Calculated properties

## tetragonal Pd5PaLi2 [No. 139]
r2SCAN meta-GGA results
ε′(633 nm): 7.5
imaginary dielectric function ε<sub>2</sub>(633 nm): 21